Compound	System	Theory	Remark	Result
pristine TiN(100)	reaction Mo(cht)(CO)3 → C10H7MoO3* + H* (by C-H scission, on the surface's metal atoms; Mo(cht)(CO)3 = tricarbonyl(cycloheptatriene)molybdenum) at a full inhibitor layer of acetylacetone (enol) (bound by Hacac → C5H7O2* + ½ H2; 3.4 per nm²), cell footprint 1.78 nm²	optB88-vdW//r²SCAN+rVV10	not checked against measurements; from a constrained structure, not a true saddle; its electronic state is in doubt	activation barrier (from the adsorbed state) 5.10 eV
bare TaN(100) (cubic, distorted)	reaction SiMe2(NMe2)2 → SiMe2(NMe2)* + NMe2* (SiMe2(NMe2)2 = bis(dimethylamino)dimethylsilane), cell footprint 1.54 nm²	optB88-vdW//r²SCAN+rVV10	r2SCAN+rVV10 missed its lab check on barriers; a structure isn't fully relaxed; its electronic state is in doubt; the ideal slab's distortion is peculiar to this cell	activation barrier (from the adsorbed state) 0.07 eV; transition-state energy (relative to the separated reactants) -2.16 eV